First-principles data

Q: What does r²SCAN+rVV10 give for Zn3In2Se6 [R3]?
A: The shear modulus is 22.5 GPa, the elastic modulus (E) is 58.2 GPa, the Poisson's ratio σ is 0.29, the D_calc is 5.39 g/cm^3, the incompressibility K is 46.3 GPa and the universal anisotropy factor AU is 0.33.